Calculated properties

1. AlB2-type MoB$_2$: rev-vdW-DF2+SOC electronic density of states near the Fermi level (within about 0.2 eV) 0.493 states/eV per atom